AlMe2(OiPr) adsorbed on bare Si(100), with buckled dimers (p(2×2)) (coverage 0.85 per nm², reacted: split into AlC4H10O (on Si) and CH3 (on Si), 1 Al-C bond opened) was studied in rev-vdW-DF2//r2SCAN+rVV10 (remark: the same calculation in r2SCAN+rVV10 missed its lab check; counts from the monomer, though the vapour can be largely dimers; other products may be lower), where its reactive adsorption energy from the gas (negative if exothermic) equals -3.20 eV.

atomic S adsorbed on α-cristobalite SiO2(101) with 4.9 single silanols per nm² (coverage 0.61 per nm², reacted: SOH (with OH from the surface, on Si)) was studied in rev-vdW-DF2//r2SCAN+rVV10 (remark: the same calculation in r2SCAN+rVV10 missed its lab check; other products may be lower), where its reactive adsorption energy from the gas (negative if exothermic) equals -1.64 eV.